Simulation summary

| Crystal | Symmetry | Case | Method | Remark | Directionally averaged hole effective mass (harmonic mean) [m_0] |
|---|---|---|---|---|---|
| Zn₄S₃Te | #8 | at 4 GPa | PBE+D3(BJ) | doubtful | 0.341 |